{"formula": "Zn-Hf co-doped wurtzite AlN with 16.7% Zn and 16.7% Hf on the cation sites", "case": "stress-free, one quasi-random Al32Zn8Hf8N48 cell, uniform polarization reversal through the layered hexagonal structure", "xc": "HSE06 on r²SCAN+rVV10 geometries", "remark": "not checked against measurements", "polarisation switching barrier [meV per formula unit]": 160.0}
{"formula": "Ca- and Mo-codoped o-ZrO₂ (Pca2₁), Ca at 3.12% and Mo at 3.12% of the cation sublattice", "case": "stress-free, one quasi-random Zr30CaMoO64 cell, uniform polarization reversal through the tetragonal structure", "xc": "LDA", "remark": "not checked against measurements", "polarisation switching barrier [meV per formula unit]": 29.6, "energy difference between the reversed and initial states at fixed dopant positions [meV per formula unit]": -3.3, "c-axis spontaneous polarization, half the polarization change on switching [μC/cm2]": 56.1}